First-principles data

compound  symmetry  case  functional  remark  work function minus that of the bare surface [eV]
Rh  #225  solute Mo on the (111) surface, Mo dopant occupying a surface Rh lattice site in the middle of the terrace, one dopant per 8.0 Å step length, non-reconstructed (332) vicinal slab, 12.3 Å terraces, close-packed B-step with a triangular microfacet  PBEsol  converged only to about 0.04 eV  0.08
Mo  #229  adsorbed atomic B on the (110) surface, stepped (5 4 -1) surface without reconstruction, 11.5 Å terraces, step edges parallel to [1-11], one B for every 8.1 Å of step, at the terrace center and 4-fold coordinated by terrace Mo  PBEsol  converged only to about 0.04 eV  0.16
Cu  #225  adsorbed atomic B on the (111) surface, unreconstructed, with the B step (close-packed, with a triangular microfacet), on the vicinal (332) surface with terraces 11.7 Å wide, one B per 7.6 Å of step, with B in the terrace's middle, bonded to 4 Cu of the terrace  PBEsol  converged only to about 0.04 eV  0.10